rhombohedral KNbO3 in R3m was studied in r²SCAN+rVV10, where its magnetic moment per atom equals 0.00 μB per atom.
CaCu₂As₂ in C2/m was studied in DFT-r2SCAN, where its magnetic moment per atom equals 0.00 μB per atom.
Within HSE06+D3, Cs2AgBiCl6 double perovskite in Fm-3m is found to have a magnetic moment per atom of 0.00 μB per atom.
Pb₂SeI₂ in R3̄m was studied in r²SCAN+rVV10, where its magnetic moment per atom equals 0.00 μB per atom.
Within DFT-r2SCAN, Hf2TaAgCd in I4mm is found to have a magnetic moment per atom of 0.00 μB per atom.
thorite (thorium orthosilicate) was studied in DFT-r2SCAN, where its magnetic moment per atom equals 0.00 μB per atom.
KGa₃Ge in I4mm was studied in DFT-r2SCAN, where its magnetic moment per atom equals 0.00 μB per atom.
Within DFT-r2SCAN, ordered KMnAs₀.₅P₀.₅ in P4mm is found to have a magnetic moment per atom of 0.00 μB per atom.
Within rev-vdW-DF2, CdTaS₂ in P6̄m2 is found to have a magnetic moment per atom of 0.00 μB per atom.
PdInGaTe₄ in I4̄ was studied in r²SCAN+rVV10, where its magnetic moment per atom equals 0.00 μB per atom.
Within DFT-r2SCAN, Sc₃CdN in Pm3̄m is found to have a magnetic moment per atom of 0.00 μB per atom.
CaNi3Zn2 in P6/mmm was studied in DFT-r2SCAN, where its magnetic moment per atom equals 0.00 μB per atom.
Within r²SCAN+rVV10, Ag₂HgSnTe₄ in I4̄ is found to have a magnetic moment per atom of 0.00 μB per atom.
K₂MnSbCl in P4/nmm was studied in r²SCAN+rVV10, where its magnetic moment per atom equals 0.00 μB per atom.
Within rev-vdW-DF2, AlBrCl₄ in P2/c is found to have a magnetic moment per atom of 0.00 μB per atom.
AgO (silver monoxide) in P6₂22 was studied in DFT-r2SCAN, where its magnetic moment per atom equals 0.00 μB per atom.
KLa₂CuSeS₃ in Cmcm was studied in DFT-r2SCAN, where its magnetic moment per atom equals 0.00 μB per atom.
Cs₂K₂Ta₄S₁₁ in C2 was studied in DFT-r2SCAN, where its magnetic moment per atom equals 0.00 μB per atom.
Within r²SCAN+D4, LuCdCCl in P3̄m1 is found to have a magnetic moment per atom of 0.00 μB per atom.
Ca₃Au₅ in P6̄2m was studied in DFT-PBEsol, where its magnetic moment per atom equals 0.00 μB per atom.
Within DFT-r2SCAN, LaMgGeH in P6̄m2 is found to have a magnetic moment per atom of 0.00 μB per atom.
Within DFT-r2SCAN, AuAl in P213 is found to have a magnetic moment per atom of 0.00 μB per atom.
Sc₃TaC₂ in R3̄m was studied in DFT-r2SCAN (remark: the magnetic order is undecided), where its magnetic moment per atom equals 0.00 μB per atom.
BaPdAl₂ in Cmcm was studied in DFT-r2SCAN, where its magnetic moment per atom equals 0.00 μB per atom.